{"formula": "OP2Zr6", "sg": "C2/m", "case": "Sc interstitial (Sc_i)", "xc": "DFT-r2SCAN", "binding energy (BE) of one additional Sc atom [eV]": -4.18, "volume occupied by a single inserted Sc atom [Å³]": 23.3, "net spin moment change of the simulation cell after inserting one scandium atom [Bohr magnetons]": 0.00}